Computed values

BaAu₂GeSe₂S₂ in C2 by r2SCAN with spin–orbit coupling → spin-orbit-induced spin splitting in the valence band 22 meV, linear-in-k valence-band spin-splitting parameter 0.29 eV Å, conduction-band spin splitting Δ_c 0.00 meV, k-linear conduction-band spin-splitting coefficient 0.23 eV Å
MnP4 in Cc by r2SCAN with spin–orbit coupling → spin-orbit-induced spin splitting in the valence band 3 meV, linear-in-k valence-band spin-splitting parameter 0.06 eV Å, conduction-band spin splitting Δ_c 4 meV
Ba₄Bi₃F₁₇ in P1 by r2SCAN with spin–orbit coupling → spin-orbit-induced spin splitting in the valence band 0.00 meV, conduction-band spin splitting Δ_c 6 meV, k-linear conduction-band spin-splitting coefficient 0.06 eV Å
RbCu2Br2Cl in Cmcm by r2SCAN with spin–orbit coupling → spin-orbit-induced spin splitting in the valence band 0.00 meV, linear-in-k valence-band spin-splitting parameter 0.00 eV Å, conduction-band spin splitting Δ_c 0.00 meV, k-linear conduction-band spin-splitting coefficient 0.00 eV Å
chalcopyrite Ga₀.₅Al₀.₅N by r2SCAN with spin–orbit coupling → spin-orbit-induced spin splitting in the valence band 0.00 meV, conduction-band spin splitting Δ_c 0.00 meV
RbCeON in R3m by r2SCAN with spin–orbit coupling → spin-orbit-induced spin splitting in the valence band 57 meV, linear-in-k valence-band spin-splitting parameter 0.35 eV Å, conduction-band spin splitting Δ_c 0.00 meV
K₂CdSbH in P2₁/m by r2SCAN with spin–orbit coupling → spin-orbit-induced spin splitting in the valence band 0.00 meV, linear-in-k valence-band spin-splitting parameter 0.00 eV Å, conduction-band spin splitting Δ_c 0.00 meV, k-linear conduction-band spin-splitting coefficient 0.00 eV Å
NH₄AlF₄ in P4₂/mbc by r2SCAN with spin–orbit coupling → spin-orbit-induced spin splitting in the valence band 0.00 meV, linear-in-k valence-band spin-splitting parameter 0.00 eV Å, conduction-band spin splitting Δ_c 0.00 meV, k-linear conduction-band spin-splitting coefficient 0.00 eV Å